Calculated properties

| formula | symmetry | case | method | remark | result |
|---|---|---|---|---|---|
| MoNaSO(112̄0) | R3m, rhombohedral | d_slab = 7.6 Å | optB86b-vdW | doubtful: the cells may differ in a second way, such as a distortion that only some of them made, so their differences needn't come from the stated change | density of states within about 0.2 eV of the Fermi level 0.378 states/eV per atom |
| ordered WSe₀.₂₅Te₁.₇₅ | Pm, monoclinic | 2D sheet, 1 layer thick | PBE+D3(BJ) | - | density of states within about 0.2 eV of the Fermi level 0.200 states/eV per atom |
| hafnium (Hf) | Fm3̄m, cubic | (110) surface plane, d_slab = 9.4 Å | rSCAN | - | density of states within about 0.2 eV of the Fermi level 1.117 states/eV per atom |
| cupric oxide (CuO) | P4₂/mmc, tetragonal | (101) surface plane, d_slab = 5.1 Å | DFT (r2SCAN) | - | density of states within about 0.2 eV of the Fermi level 0.620 states/eV per atom |
| WTiCP(112̄0) | R3m, rhombohedral | d_slab = 4.7 Å | DFT-PBE | - | density of states within about 0.2 eV of the Fermi level 0.544 states/eV per atom |
| NiFe₃P₂(100) | Pmn2₁, orthorhombic | d_slab = 5.3 Å | DFT-PBEsol | - | density of states within about 0.2 eV of the Fermi level 0.952 states/eV per atom; spin polarisation near the Fermi level -31.24 %; largest spin moment on one atom 2.144 μB |
| CoCuSi2 | Pmn21 | (010) surface, 10.4 Å film | DFT-PBEsol | - | density of states within about 0.2 eV of the Fermi level 0.407 states/eV per atom |
| SnTiS₄ | P2/m, monoclinic | 2D sheet, 3L | PBE+D3(BJ) | doubtful | density of states within about 0.2 eV of the Fermi level 0.154 states/eV per atom |
| Nb2W3 | C2/m | (110) surface, 8.5 Å film | DFT-PBEsol | - | density of states within about 0.2 eV of the Fermi level 0.694 states/eV per atom |
| AuCu2Sn | Ama2 | (100) surface, 8.9 Å film | PW91 | - | density of states within about 0.2 eV of the Fermi level 0.293 states/eV per atom |
| SnCuO₂(100) | I4mm, tetragonal | d_slab = 3.8 Å | DFT-PBEsol | - | density of states within about 0.2 eV of the Fermi level 0.221 states/eV per atom; largest spin moment on one atom 0.000 μB |
| NbTaAsP(100) | Imm2, orthorhombic | d_slab = 10.1 Å | DFT-PBE | - | density of states within about 0.2 eV of the Fermi level 0.561 states/eV per atom |